DFT results

* tetragonal TeSe (I4/mmm, no. 139): HSE computed E_g^SOC 0.00 eV [expt.: Se0.5Te0.5 (alloy, P3121): optical gap 0.75 eV (approximate, nominal composition, optical absorption)]